## Mg2GeO4 (#70)
r2SCAN results
computed minimum direct band gap: 3.927 eV
experimental value: Mg2GeO4 (spinel, Fd-3m): optical gap = 5.1 eV (film, spectroscopic ellipsometry)

## NiCu5Sn2 (Amm2)
HSE06 results
computed electronic band gap: 0.0 eV

## BaPtGa3 (#107)
r2SCAN results
(ρλ)_c: 22.30 10⁻¹⁶ Ω m²

## Ta2Si (I4/mcm), +2.4% biaxial strain in the (110) plane
PET-OMAD-S (machine-learned potential) results
lowest zone-center optical phonon frequency (negative if imaginary): 81.15 cm^-1

## Y4CNS2 (#10)
vdW-DF results
volume per atom: 19 Å³ per atom

## NaAgYInI6 (#146)
DD-r2SCANH results
computed electronic band gap: 4.0 eV

## TaVSi (#74)
optPBE-vdW results
volume per atom: 15 Å³ per atom

## Sn2SSeTe2 (#156), +2% biaxial (0001) strain at constant perpendicular cell length
r2SCAN+D3(BJ) results
mean NN distance: 2.800 Å
min. S–1NN distance: 2.702 Å
first-shell S bond distance (max.): 2.702 Å

## CsOsF6 (#166)
PBEsol+SOC results
largest single-site spin moment (m_max): 2.024 μ_B
largest absolute orbital contribution to an atom's magnetic moment: 0.146 μ_B

## SrPt2ZnAl (#119)
PBEsol results
intrinsic resistivity at 300 K: 11 μΩ-cm

## InGa2Al2As5 (#44)
PBEsol results
hole effective mass (harmonic mean over directions): 0.127 m_e
Hill shear modulus: 37.43 GPa
Young's modulus E in the Hill approximation: 94.73 GPa
polycrystalline Poisson's ratio ν (Hill average): 0.265
empirically estimated Vickers hardness: 5.652 GPa

## Pb3ZnSTe3 (#160), at the lattice parameters of Pb3CdSTe3
PET-MAD-S 1.6 (machine-learned potential) results
remark: doubtful: the cells may differ in a second way, such as a distortion that only some of them made, so their differences needn't come from the stated change; without LO-TO splitting
highest optical phonon frequency at Γ: 189 cm^-1

## LaLuY2O6 (#6), under uniaxial strain of -1% in the [100] direction
DD-RSH-CAM results
computed minimum direct band gap: 6.746 eV

## Ba2LuPO6 (#225), at the lattice parameters of Ba2LuSbO6
r2SCAN results
mean NN distance: 2.107 Å
mean distance between the phosphorus site and the 6 closest atoms: 1.824 Å

## ordered RuAl0.75In2.25 (#1), (001) plane strained biaxially by +2.4%
r2SCAN+D3(BJ)-ATM results
volume per atom: 21 Å³ per atom

## Al5PBi2Sb2 (#44)
r2SCANh results
computed minimum direct band gap: 1.256 eV